DFT results

GeSi5 (I-4m2), ε_biax = -1.5% in the (110) plane
functional: Tersoff (force field)
lowest optical phonon at the zone centre (negative if imaginary): 165.1 cm⁻¹

Pb2SnI6 (P3m1), +4.5% biaxial strain in the (0001) plane
functional: rev-vdW-DF2
hole mass (harmonic mean over directions): 1.458 m_e

ordered BaHf0.5Zr0.5O3 (Fm-3m), lattice parameters set to Ba2ZrTiO6 values
functional: SevenNet-0 (machine-learned potential)
remark: without LO-TO splitting
highest zone-center phonon frequency: 860 cm-1

Be3S3SeZn (R3m)
functional: r²SCAN
remark: without LO-TO splitting
highest zone-center phonon frequency: 620 cm-1

HfO2 (C2/m)
functional: BLYP
remark: doubtful: it includes the strain energy of another functional's geometry
formation energy: -3.76 eV/atom
measured: HfO2 (phase not stated): formation enthalpy -271.1 kcal/mol (298 K)

ordered Hf0.5Zr0.5SeTe, nanosheet, uniaxial Δa/a_0 = +6%, with a the shortest lattice vector
functional: WC
density of states within about 0.2 eV of the Fermi level: 0.079 states/eV per atom

CoCrFeZn (F-43m)
functional: r²SCAN
net magnetic moment: 1.84 μB/atom

ordered MgS0.5Te0.5 (P3m1), ε_biax = +1% in the (0001) plane
functional: SevenNet-0 (machine-learned potential)
volume: 28.6 Å³/atom